{"formula": "monoclinic NiPtAg2O4", "sg": "P2/m", "case": "uniaxially strained by +1.5% along [010]", "xc": "HSE06", "calculated direct band gap [eV]": 2.180, "energy difference ΔE with respect to the unstrained lattice [meV per atom]": 2.183, "uniaxial stress (+ tensile, − compressive) [GPa]": 3.658}
{"formula": "rhombohedral SrMgS2O8", "sg": "R-3", "case": "-1.5% biaxial strain parallel to (0001)", "xc": "MACE-MPA-0 (machine-learned potential)", "energy difference ΔE with respect to the unstrained lattice [meV per atom]": 2.456, "average in-plane stress (tensile positive) [GPa]": -2.181}